First-principles data

At the vdW-DF2 level, TiBr4 on an initially clean (110) surface of NiAl (molecularly adsorbed at 1.08 per nm²) shows a shortest adsorbate–surface Ti–Ni distance of 2.36 Å.